crystal  space group  case  functional  remark  net magnetic moment μ [μB/atom]
FeCo2Pd5  Pm, No. 6  -  vdW-DF-cx  -  1.03
(11-20)-oriented CdMnSeTe surface  R3m, No. 160  4.4 Å film  DFT (PBEsol)  not the ground state  1.25
(100)-oriented Sr-122 surface  I4/mmm, No. 139  6.0 Å film  DFT (PBE)  -  0.88
(001)-oriented wolframite nickel tungstate surface  -  7.3 Å film  DFT (PBEsol)  not the ground state  0.33
Co2PBr  P-6m2  (11-20) surface, 4.8 Å film  DFT-LDA  -  0.31
(001)-oriented RuCo6 surface  C2/m, No. 12  5.5 Å film  DFT (PBEsol)  -  1.40
CoFe  Pm-3m  (110) surface, 5.9 Å film  r2SCAN meta-GGA  -  2.32
HfTiSi2  -  (010)-oriented film, about 10 Å thick (on the ordered crystal's own axes), with Zr for the outermost Hf  DFT (PBE)  -  0.09